Calculated properties

| crystal | system | functional | intrinsic atomic orbital charge on the central In [e] | intrinsic atomic orbital charge on the leaving P [e] |
|---|---|---|---|---|
| second transition state for cleavage of the In–P bond in the InP cluster model In(OH)2(H2O)-PH2 by OH⁻ in water | 1 further explicit water, etchant at 1 mol/L, hydrolysis; at this point: H transfer | ωB97M-V/SMD//B3LYP-D4 | 1.56 | -0.47 |